monoclinic hafnium oxide, Nb-on-Hf substitution paired with an O self-interstitial (Nb_Hf–O_i), charge -2, spin 1/2, about C1 symmetry, nucleus: Hf with 7 O at 2.03 to 2.33 Å, 3.41 Å from the atom with the most spin by DD-PBE0 on HSE06 geometries (remark: hardly checked against measurements for such a metal; the isotropic part lacks core polarization) => A_iso(¹⁷⁷Hf) 9.93 MHz, ¹⁷⁷Hf anisotropic hyperfine parameter b (A∥ = a + 2b) 0.38 MHz